Calculated properties

clean Si(001) 2×1, reaction C2H2(g) → C2H2* (addition to dangling bonds; one C atom bonds to each site) at neighbouring atoms of two dimers in one row (bare Si and bare Si), 2.36 nm² cell | transition-state theory on RPBE//r²SCAN+rVV10 (remark: r2SCAN+rVV10 missed its lab check on barriers; a barrierless path may exist; a higher saddle may lie on the way; a state with two lone dangling bonds may have a lower, spin-polarized form; other bonds change too; the saddle may be that of another motion) | log10 of the reaction rate per free site in s⁻¹ from the gas at 1 Torr and 800 °C: 2.9 | log10 of the reaction rate per free site in s⁻¹ from the gas at 1 Torr and 1000 °C: 2.9 | log10 k_IS→TS (k in s⁻¹, IS = start of the path) at 400 °C: 10.3 | log10 k_IS→TS (k in s⁻¹, IS = start of the path) at 600 °C: 11.1 | log10 k_IS→TS (k in s⁻¹, IS = start of the path) at 800 °C: 11.6 | log10 k_IS→TS (k in s⁻¹, IS = start of the path) at 1000 °C: 12.0
amorphous SiO2 with a surface OH concentration of 4.1 × 10¹⁴ cm⁻², etch step (*O)SiF3 + PF3(g) → *OPF2 + SiF4(g) (PF3 breaking the last Si-O back bond; once the site has reacted with 2 HF), at the Si that starts bonded to F at 1.56, F at 1.57, F at 1.57 and O at 1.60 Å, whose 1.60 Å bond breaks, 1.45 nm² cell | transition-state theory on RPBE//r²SCAN+rVV10 (remark: r2SCAN+rVV10 missed its lab check on barriers; a higher saddle may lie on the way; one patch of a glass that a learned potential made; one site of one small amorphous model; the surface is metastable, as it has a lower form) | log10 of the reaction rate per free site in s⁻¹ from the gas phase at 1 Torr and 25 °C: -35.3 | log10 of the reaction rate per free site in s⁻¹ from the gas phase at 1 Torr and 250 °C: -19.9 | log10 of the reaction rate per free site in s⁻¹ from the gas phase at 1 Torr and 600 °C: -11.5
clean Si(001)-(2×1) with one subsurface C atom just below the reaction site, reaction Si2H6(g) → Si2H5* + H* (dissociative adsorption) at the two atoms of one dimer (bare Si and bare Si), 2.36 nm² cell | transition-state theory on rev-vdW-DF2//r²SCAN+rVV10 (remark: r2SCAN+rVV10 missed its lab check on barriers) | log10 of the reaction rate per free site in s⁻¹ from the gas at 1 Torr and 400 °C: 3.4 | log10 of the reaction rate per free site in s⁻¹ from the gas at 1 Torr and 600 °C: 3.0 | log10 of the reaction rate per free site in s⁻¹ from the gas at 1 Torr and 800 °C: 2.8 | log10 of the reaction rate per free site in s⁻¹ from the gas at 1 Torr and 1000 °C: 2.7 | log10(k/s⁻¹) from the adsorbed state at 400 °C: 9.7 | log10(k/s⁻¹) from the adsorbed state at 600 °C: 10.2
hydrogen-terminated Ge(110) surface, reaction SiH4(g) + H* → SiH3* + H2(g) (exchange with a surface group; the molecule's Si atom gives one of its own H atoms to the leaving group, and takes the surface's) at a surface Ge atom, 1.36 nm² cell | transition-state theory on rev-vdW-DF2//r²SCAN+rVV10 (remark: not checked against measurements; a lower path may exist) | log10 of the reaction rate per free site in s⁻¹ from the gas at 1 Torr and 300 °C: -12.7 | log10 of the reaction rate per free site in s⁻¹ from the gas at 1 Torr and 400 °C: -9.9 | log10 of the reaction rate per free site in s⁻¹ from the gas at 1 Torr and 500 °C: -7.8
H-covered Si0.5Ge0.5(001)-2×1, coherently strained to Si (−2.0% in-plane strain), reaction Si3H8(g) + H* → SiH3* + Si2H6(g) (exchange with a surface group; the molecule's Si atom gives one of its own H atoms to the leaving group, and takes the surface's) at a surface Si atom, 2.36 nm² cell | transition-state theory on r²SCAN+rVV10 (remark: not checked against measurements; a higher saddle may lie on the way; one random arrangement of the alloy) | log10 of the reaction rate per free site in s⁻¹ from the gas at 1 Torr and 400 °C: -10.5 | log10 of the reaction rate per free site in s⁻¹ from the gas at 1 Torr and 600 °C: -7.7 | log10 of the reaction rate per free site in s⁻¹ from the gas at 1 Torr and 800 °C: -6.0 | log10 of the reaction rate per free site in s⁻¹ from the gas at 1 Torr and 1000 °C: -4.7 | log10(k/s⁻¹) from the adsorbed state at 400 °C: -1.5 | log10(k/s⁻¹) from the adsorbed state at 600 °C: 1.8
β-Si3N4(0001) with 6.0 NH2 and 6.0 NH per nm², reaction N-SiHCl2* + NH3 → N-SiHCl(NH2)* + HCl (co-reactant's ligand exchange; following N-H* + SiHCl3 → N-SiHCl2* + HCl; the grafted Si is bonded to one NH of the surface), 1.50 nm² cell | transition-state theory on r²SCAN+rVV10 (remark: this method missed its lab check on barriers; the products lie above the transition state) | log10 of the reaction rate per free site in s⁻¹ from the gas at 1 Torr and 100 °C: 2.4 | log10 of the reaction rate per free site in s⁻¹ from the gas at 1 Torr and 200 °C: 2.3 | log10 of the reaction rate per free site in s⁻¹ from the gas at 1 Torr and 300 °C: 2.3 | log10 of the reaction rate per free site in s⁻¹ from the gas at 1 Torr and 400 °C: 2.3 | log10(k/s⁻¹) from the adsorbed state at 100 °C: 10.1 | log10(k/s⁻¹) from the adsorbed state at 200 °C: 10.9
hydroxyl-covered β-Ga2O3(010) surface bearing 5.8 terminal and 5.8 bridging OH groups nm⁻², reaction (O)2GaMe* + H2O → (O)2Ga(OH)* + CH4 (co-reactant's ligand exchange; following O-H* + GaMe3 → O-GaMe2* + CH4 and then O-H* + O-GaMe2* → (O)2GaMe* + CH4; the grafted Ga is bonded to two O and two OH of the surface), 1.37 nm² cell | transition-state theory on rev-vdW-DF2//r²SCAN+rVV10 (remark: r2SCAN+rVV10 missed its lab check on barriers; a higher saddle may lie on the way; a lower path may exist; the barrier may be largely the molecule's release from another site) | log10 of the reaction rate per free site in s⁻¹ from the gas at 1 Torr and 200 °C: -3.7 | log10 of the reaction rate per free site in s⁻¹ from the gas at 1 Torr and 300 °C: -2.9 | log10 of the reaction rate per free site in s⁻¹ from the gas at 1 Torr and 400 °C: -2.3 | log10(k/s⁻¹) from the adsorbed state at 100 °C: -5.8 | log10(k/s⁻¹) from the adsorbed state at 200 °C: -1.9 | log10(k/s⁻¹) from the adsorbed state at 300 °C: 0.6
clean (001) facet of m-ZrO2, etch step *Zr + *OH + HF(g) → *Zr-F + H2O(g) (HF turning OH into H2O; once the site has reacted with 1 HF), 1.07 nm² cell | transition-state theory on r²SCAN+rVV10 (remark: not checked against measurements; a barrierless path may exist; a lower path may exist; the products lie above the transition state; the surface is metastable, as it has a lower form) | log10 of the reaction rate per free site (s⁻¹) from the gas at 1 Torr and 600 °C: 4.4 | log10(k/s⁻¹) from the adsorbed state at 25 °C: 3.5 | log10(k/s⁻¹) from the adsorbed state at 250 °C: 7.5 | log10(k/s⁻¹) from the adsorbed state at 600 °C: 9.7
fluorinated (0001)-oriented alpha-phase Al2O3, fluorine areal density 15.3×10¹⁴ cm⁻², ligand transfer F* + SiCl3(CH3) → Cl* + SiFCl2(CH3), which hands Cl to a top Al atom (originally bonded to 3 O and 3 F), 1.37 nm² cell | transition-state theory on r²SCAN+rVV10 (remark: this method missed its lab check on barriers; a higher saddle may lie on the way; a surface atom is also pulled from its site) | log10 of the reaction rate per free site (s⁻¹) from the gas at 1 Torr and 150 °C: -32.0 | log10 of the reaction rate per free site (s⁻¹) from the gas at 1 Torr and 250 °C: -25.6 | log10 of the reaction rate per free site (s⁻¹) from the gas at 1 Torr and 350 °C: -21.2 | log10(k/s⁻¹) from the adsorbed state at 150 °C: -24.0 | log10(k/s⁻¹) from the adsorbed state at 250 °C: -17.1 | log10(k/s⁻¹) from the adsorbed state at 350 °C: -12.3
amorphous InGaZnO4 with 6.9 × 10¹⁴ OH groups/cm², reaction OH* + N2H4 → NHNH2* + H2O (surface group's replacement), 1.16 nm² cell | transition-state theory on RPBE//r²SCAN+rVV10 (remark: not checked against measurements; a higher saddle may lie on the way; one patch of a glass that a learned potential made; the barrier may be largely the molecule's release from another site; the products lie above the transition state) | log10 of the reaction rate per free site (s⁻¹) from the gas phase at 1 Torr and 200 °C: -6.5 | log10 of the reaction rate per free site (s⁻¹) from the gas phase at 1 Torr and 300 °C: -5.3 | log10 of the reaction rate per free site (s⁻¹) from the gas phase at 1 Torr and 400 °C: -4.4
hydrogen-covered Ge0.875Sn0.125 (001) surface with 2×1 periodicity, apart from the reaction site, with in-plane lattice constrained to germanium (ε = −1.9%), reaction Ge2H6(g) → GeH3* + GeH3* (dissociative adsorption) at the two atoms of one dimer (bare Ge and bare Ge), 2.56 nm² cell | transition-state theory on rev-vdW-DF2//r²SCAN+rVV10 (remark: r2SCAN+rVV10 missed its lab check on barriers; one random arrangement of the alloy) | log10 of the reaction rate per free site in s⁻¹ from the gas at 1 Torr and 300 °C: -0.6 | log10 of the reaction rate per free site in s⁻¹ from the gas at 1 Torr and 400 °C: -0.4 | log10 of the reaction rate per free site in s⁻¹ from the gas at 1 Torr and 500 °C: -0.1 | log10(k/s⁻¹) from the adsorbed state at 300 °C: 6.7 | log10(k/s⁻¹) from the adsorbed state at 400 °C: 7.5 | log10(k/s⁻¹) from the adsorbed state at 500 °C: 8.1
clean α-MoO3(010), ligand transfer O* + NbF5 → O-NbF4* + F*, which hands F to a top Mo atom (originally bonded to 6 O), 1.29 nm² cell | transition-state theory on HSE06-D3(BJ)//r²SCAN+rVV10 (remark: not checked against measurements; a higher saddle may lie on the way; a lower path may exist; the slab may be too thin) | log10 of the reaction rate per free site (s⁻¹) from the gas at 1 Torr and 150 °C: -7.9 | log10 of the reaction rate per free site (s⁻¹) from the gas at 1 Torr and 250 °C: -6.4 | log10 of the reaction rate per free site (s⁻¹) from the gas at 1 Torr and 350 °C: -5.4 | log10(k/s⁻¹) from the adsorbed state at 150 °C: -2.4 | log10(k/s⁻¹) from the adsorbed state at 250 °C: 0.3 | log10(k/s⁻¹) from the adsorbed state at 350 °C: 2.1